Fe₂SiZn (P4/mmm, no. 123) (+3% axial strain in the [001] direction) was studied in TM, where its V/N equals 11.0 A^3/atom. AlV₃ (Pm3̄n, no. 223) (+0.5% biaxial strain parallel to (001)) was studied in r2SCAN meta-GGA, where its V/N equals 13.6 A^3/atom. Within MS-B86bl, Cu₂Pd₂Sn (C2/m, no. 12) (+3% biaxial strain parallel to (001)) is found to have a V/N of 14.8 A^3/atom. CaSrTe₄ (P4/nbm, no. 125) was studied in DFT-LDA, where its V/N equals 30.7 A^3/atom.